DFT results

optB88-vdW predicts that Sb(Si) in Al5Si (P31m) (1 in 12) has a density of states within about 0.4 eV of the Fermi energy of 0.431 states/eV per atom.